{"formula": "Pt3Rb2Se4", "sg": "Fmmm", "xc": "r2SCAN+rVV10", "nearest neighbours (Pt–Se) [Å]": 2.47, "nearest neighbours (Rb–Se) [Å]": 3.58}
{"formula": "IrRaCl6", "sg": "C2/c", "xc": "r2SCAN+rVV10", "nearest neighbours (Ir–Cl) [Å]": 2.30, "nearest neighbours (Ra–Cl) [Å]": 3.27}